PBEsol run on SnSi7C8 (#8) finished: hole mass (harmonic mean over directions) = 0.686 m_e
GLLB-SC run on InSbSe2Te, sheet finished: hole mass (harmonic mean over directions) = 0.378 m_e
PBEsol run on YGaAlN3 (#8), +1.5% [100] uniaxial strain finished: hole mass (harmonic mean over directions) = 1.270 m_e
LDA run on SnGeSeTe (#160), (11-20) biaxial strain, ε = -0.5% finished: hole mass (harmonic mean over directions) = 0.174 m_e
GLLB-SC run on Ga3AlP3As (#8), +3% biaxial strain in (010), no Poisson relaxation finished: hole mass (harmonic mean over directions) = 0.214 m_e
LDA run on Ge2Sc2S2Te3 (Cm) (remark: doubtful) finished: hole mass (harmonic mean over directions) = 0.380 m_e
PBEsol run on SnGeO2 (#99) finished: hole mass (harmonic mean over directions) = 1.377 m_e
PBEsol run on AlBa2NbO6 (#123) (remark: doubtful) finished: hole mass (harmonic mean over directions) = 1.454 m_e